Computed values

Q: What does r2SCAN+U, with Eu²⁺ and U = 5 eV give for matlockite-type EuIF?
A: The band gap with the 4f electrons by r2SCAN+U is 3.54 eV.

Q: What does r2SCAN+U, with Eu²⁺ and U = 5 eV give for CaEu3S4 in Pm-3m?
A: The band gap with the 4f electrons by r2SCAN+U is 0.75 eV.